Calculated properties

| Compound | Space group | Functional | V_MLIP (MLIP-relaxed geometry, not DFT-relaxed) [Å3/atom] | MLFF formation energy E_form of the MLFF-optimised structure without DFT re-optimisation [eV atom⁻¹] | ΔE_MLIP vs. competing phases (MLIP-relaxed, not DFT-relaxed) [meV per atom] |
|---|---|---|---|---|---|
| Li3NbSiN4 | I-4 | a learned potential, on a structure that the potential relaxed and DFT didn't | 11.12 | -0.883 | 173 |
| La2Hg | I4/mmm, No. 139 | a learned potential, on a structure that the potential relaxed and DFT didn't | 31.55 | -0.388 | 35 |